Computed values

[PBE] HgCdSeTe (space group R3m), substitutional Sb on the Se site (SbSe), 1 in 7 (remark: doubtful): net μ_spin per cell = 0.239 μB, largest on-site spin moment = 0.031 μB
[PBE] Sc3InN4 (space group Cmmm), neutral Sc vacancy (site 2 of 2), 32-atom cell (remark: doubtful: the moment doesn't fit the electron count, so bands are partly filled on this k-mesh): net μ_spin per cell = 2.216 μB, largest on-site spin moment = 0.197 μB
[PBEsol] Al4PAs3 (space group Amm2), neutral vacancy on the Al sublattice (VAl) (next to 3 As and 1 P), 32-atom cell (remark: doubtful): net μ_spin per cell = 0.347 μB, largest on-site spin moment = 0.079 μB
[LDA] Ga2Se2S (space group P1), As substituting for Se (site 1 of 4), 25% As (remark: doubtful): net μ_spin per cell = 0.000 μB, largest on-site spin moment = 0.000 μB
[PBE] InAlO3 (space group R3m), neutral In vacancy, 35-atom cell: net μ_spin per cell = 3 μB, largest on-site spin moment = 0.334 μB
[r²SCAN+rVV10] SnGe3Si2N8 (space group Pm), substitutional C on the N site (CN) (site 7 of 8), 1 in 16: net μ_spin per cell = 1 μB, largest on-site spin moment = 0.436 μB
[PBEsol] AlInN2 (space group P3m1), substitutional Cd on the Al site (CdAl) (site 2 of 2), 1 in 8 (remark: doubtful: the moment doesn't fit the electron count, so bands are partly filled on this k-mesh): net μ_spin per cell = 0.664 μB, largest on-site spin moment = 0.144 μB
[r²SCAN+rVV10] W3MoS5Se3 (space group Pm), neutral Mo-on-Se antisite (next to 1 Mo and 2 W), 24-atom cell: net μ_spin per cell = 2 μB, largest on-site spin moment = 1.927 μB